{"compound": "Co4Si2Ti", "space_group": "P4_2/mnm", "method": "r2SCAN meta-GGA", "number of electrons in occupied 3d states per Ti atom": 3.0, "Ti 3d-band center vs. E_F (occupied states) [eV]": -1.95, "number of electrons in occupied 3d states per Co atom": 7.8, "Co 3d-band center vs. E_F (occupied states) [eV]": -2.75, "number of electrons in occupied 3p states per Si atom": 3.2, "Si 3p-band center vs. E_F (occupied states) [eV]": -4.26}
{"compound": "F3O4PSn3", "space_group": "R3", "method": "r2SCAN meta-GGA", "number of electrons in occupied 2p states per O atom": 5.0, "oxygen 2p band centre (filled states only, valence band top at zero) [eV]": -3.50, "number of electrons in occupied 2p states per F atom": 5.6, "fluorine 2p band centre (filled states only, valence band top at zero) [eV]": -4.09}
{"compound": "KGd(SO4)2·H2O", "space_group": "P21/c", "method": "r2SCAN meta-GGA", "number of electrons in occupied 3p states per K atom": 6.0, "potassium 3p band centre (filled states only, valence band top at zero) [eV]": -10.83, "number of electrons in occupied 5d states per Gd atom": 1.1, "gadolinium 5d band centre (filled states only, valence band top at zero) [eV]": -3.99, "number of electrons in occupied 4f states per Gd atom": 7.1, "gadolinium 4f band centre (filled states only, valence band top at zero) [eV]": -2.44}
{"compound": "(NH4)2Pd(C2O4)2·2H2O", "space_group": "P2_1/c", "method": "r2SCAN+rVV10", "number of electrons in occupied 2p states per C atom": 1.9, "carbon 2p band centre (filled states only, valence band top at zero) [eV]": -6.97, "number of electrons in occupied 2p states per O atom": 4.7, "oxygen 2p band centre (filled states only, valence band top at zero) [eV]": -3.98}
{"compound": "YSc2ZrN4", "space_group": "P2/m", "method": "r2SCAN meta-GGA", "number of electrons in occupied 2p states per N atom": 4.2, "N 2p-band center vs. E_F (occupied states) [eV]": -4.03}
{"compound": "Ga5Ni2Y4", "space_group": "P2/m", "method": "r2SCAN meta-GGA", "number of electrons in occupied 4p states per Ga atom": 2.2, "Ga 4p-band center vs. E_F (occupied states) [eV]": -2.43}
{"compound": "CaIn2Pd4Y", "space_group": "P-6m2", "method": "r2SCAN meta-GGA", "number of electrons in occupied 4d states per Y atom": 1.9, "Y 4d-band center vs. E_F (occupied states) [eV]": -2.58, "number of electrons in occupied 4d states per Pd atom": 9.4, "Pd 4d-band center vs. E_F (occupied states) [eV]": -3.06, "number of electrons in occupied 5s states per In atom": 1.3, "In 5s-band center vs. E_F (occupied states) [eV]": -5.87}
{"compound": "Rh2Te", "space_group": "P-62m", "method": "r2SCAN meta-GGA", "number of electrons in occupied 4d states per Rh atom": 8.5, "Rh 4d-band center vs. E_F (occupied states) [eV]": -2.22, "number of electrons in occupied 5s states per Te atom": 1.6, "Te 5s-band center vs. E_F (occupied states) [eV]": -13.21, "number of electrons in occupied 5p states per Te atom": 3.8, "Te 5p-band center vs. E_F (occupied states) [eV]": -5.56}
{"compound": "RhV2S4", "space_group": "C2/m", "method": "r2SCAN meta-GGA", "number of electrons in occupied 4d states per Rh atom": 7.9, "Rh 4d-band center vs. E_F (occupied states) [eV]": -3.20, "number of electrons in occupied 3d states per V atom": 3.8, "V 3d-band center vs. E_F (occupied states) [eV]": -2.26, "number of electrons in occupied 3p states per S atom": 4.5, "S 3p-band center vs. E_F (occupied states) [eV]": -4.37}
{"compound": "CaCl6NiRb2", "space_group": "R-3m", "method": "r2SCAN+U+rVV10", "number of electrons in occupied 4p states per Rb atom": 6.0, "rubidium 4p band centre (filled states only, valence band top at zero) [eV]": -8.91, "number of electrons in occupied 3d states per Ni atom": 8.3, "nickel 3d band centre (filled states only, valence band top at zero) [eV]": -2.99, "number of electrons in occupied 3p states per Cl atom": 5.7, "chlorine 3p band centre (filled states only, valence band top at zero) [eV]": -1.50}
{"compound": "GdKTe2", "space_group": "R-3m", "method": "r2SCAN+rVV10", "number of electrons in occupied 3p states per K atom": 6.0, "potassium 3p band centre (filled states only, valence band top at zero) [eV]": -13.69, "number of electrons in occupied 5d states per Gd atom": 1.8, "number of electrons in occupied 4f states per Gd atom": 7.1, "gadolinium 4f band centre (filled states only, valence band top at zero) [eV]": -5.09, "number of electrons in occupied 5s states per Te atom": 1.7}
{"compound": "Sr2PdAuN", "space_group": "P4/mmm", "method": "r2SCAN meta-GGA", "number of electrons in occupied 4d states per Pd atom": 9.0, "Pd 4d-band center vs. E_F (occupied states) [eV]": -3.31, "number of electrons in occupied 5d states per Au atom": 9.9, "Au 5d-band center vs. E_F (occupied states) [eV]": -4.69, "number of electrons in occupied 2p states per N atom": 4.5, "N 2p-band center vs. E_F (occupied states) [eV]": -3.30}
{"compound": "AsSbSn4Te2", "space_group": "P2/m", "method": "r2SCAN+rVV10", "number of electrons in occupied 5s states per Sn atom": 1.7, "Sn 5s-band center vs. E_F (occupied states) [eV]": -6.54, "number of electrons in occupied 5p states per Sn atom": 2.1, "number of electrons in occupied 5s states per Sb atom": 1.6, "Sb 5s-band center vs. E_F (occupied states) [eV]": -9.35, "number of electrons in occupied 5p states per Sb atom": 3.4}
{"compound": "YSc2AlN", "space_group": "P4/mmm", "method": "r2SCAN meta-GGA", "number of electrons in occupied 4d states per Y atom": 2.1, "Y 4d-band center vs. E_F (occupied states) [eV]": -2.49, "number of electrons in occupied 3d states per Sc atom": 1.7, "Sc 3d-band center vs. E_F (occupied states) [eV]": -2.19, "number of electrons in occupied 3p states per Al atom": 2.7, "Al 3p-band center vs. E_F (occupied states) [eV]": -1.86}
{"compound": "BaIn2Te4Th", "space_group": "P2/m", "method": "r2SCAN+rVV10", "number of electrons in occupied 5p states per Ba atom": 6.0, "barium 5p band centre (filled states only, valence band top at zero) [eV]": -14.02, "number of electrons in occupied 5s states per In atom": 1.9, "indium 5s band centre (filled states only, valence band top at zero) [eV]": -4.04, "number of electrons in occupied 5p states per In atom": 1.1, "number of electrons in occupied 6d states per Th atom": 2.5}
{"compound": "GaSi3C3N", "space_group": "Pm", "method": "r2SCAN meta-GGA", "number of electrons in occupied 2p states per C atom": 3.8, "carbon 2p band centre (filled states only, valence band top at zero) [eV]": -3.26, "number of electrons in occupied 2p states per N atom": 4.3, "nitrogen 2p band centre (filled states only, valence band top at zero) [eV]": -4.39}
{"compound": "As4Ba3Pt2Zn2", "space_group": "P-3m1", "method": "r2SCAN+rVV10", "number of electrons in occupied 5p states per Ba atom": 6.0, "Ba 5p-band center vs. E_F (occupied states) [eV]": -13.22, "number of electrons in occupied 5d states per Pt atom": 9.2, "Pt 5d-band center vs. E_F (occupied states) [eV]": -2.93, "number of electrons in occupied 3d states per Zn atom": 10, "Zn 3d-band center vs. E_F (occupied states) [eV]": -6.94}
{"compound": "Pa4NpO10", "space_group": "R-3m", "method": "r2SCAN meta-GGA", "number of electrons in occupied 5f states per Np atom": 4.1, "Np 5f-band center vs. E_F (occupied states) [eV]": -0.76, "number of electrons in occupied 2p states per O atom": 4.6, "O 2p-band center vs. E_F (occupied states) [eV]": -5.96}
{"compound": "K4(H3AsO4)(HSO4)2(SO4)", "space_group": "P-1", "method": "r2SCAN meta-GGA", "number of electrons in occupied 4p states per As atom": 1.3, "arsenic 4p band centre (filled states only, valence band top at zero) [eV]": -5.55, "number of electrons in occupied 3p states per S atom": 1.3, "sulfur 3p band centre (filled states only, valence band top at zero) [eV]": -5.80, "number of electrons in occupied 2p states per O atom": 4.9, "oxygen 2p band centre (filled states only, valence band top at zero) [eV]": -2.81}
{"compound": "GaPt2SiY", "space_group": "P4/nmm", "method": "r2SCAN meta-GGA", "number of electrons in occupied 4d states per Y atom": 2.0, "Y 4d-band center vs. E_F (occupied states) [eV]": -2.84, "number of electrons in occupied 5d states per Pt atom": 9.0, "Pt 5d-band center vs. E_F (occupied states) [eV]": -4.19, "number of electrons in occupied 4s states per Ga atom": 1.1, "Ga 4s-band center vs. E_F (occupied states) [eV]": -7.03}
{"compound": "Ag2AsPSe4", "space_group": "P1", "method": "r2SCAN+rVV10", "number of electrons in occupied 4d states per Ag atom": 9.8, "silver 4d band centre (filled states only, valence band top at zero) [eV]": -3.52, "number of electrons in occupied 4s states per As atom": 1.8, "arsenic 4s band centre (filled states only, valence band top at zero) [eV]": -10.54, "number of electrons in occupied 4p states per As atom": 2.9, "number of electrons in occupied 3p states per P atom": 3.0}
{"compound": "Bi2K5Li", "space_group": "P6_3/mmc", "method": "r2SCAN+rVV10", "number of electrons in occupied 3p states per K atom": 6.0, "potassium 3p band centre (filled states only, valence band top at zero) [eV]": -14.79, "number of electrons in occupied 6s states per Bi atom": 1.8, "bismuth 6s band centre (filled states only, valence band top at zero) [eV]": -9.15, "number of electrons in occupied 6p states per Bi atom": 4.7, "bismuth 6p band centre (filled states only, valence band top at zero) [eV]": -0.50}
{"compound": "AgBi3In12", "space_group": "P4/mmm", "method": "r2SCAN meta-GGA", "number of electrons in occupied 6s states per Bi atom": 1.8, "Bi 6s-band center vs. E_F (occupied states) [eV]": -10.65, "number of electrons in occupied 6p states per Bi atom": 3.1, "Bi 6p-band center vs. E_F (occupied states) [eV]": -2.62}
{"compound": "As2Ru2Y", "space_group": "I4/mmm", "method": "r2SCAN meta-GGA", "number of electrons in occupied 4d states per Y atom": 2.0, "Y 4d-band center vs. E_F (occupied states) [eV]": -3.07, "number of electrons in occupied 4d states per Ru atom": 7.5, "Ru 4d-band center vs. E_F (occupied states) [eV]": -2.92, "number of electrons in occupied 4s states per As atom": 1.5, "As 4s-band center vs. E_F (occupied states) [eV]": -12.76}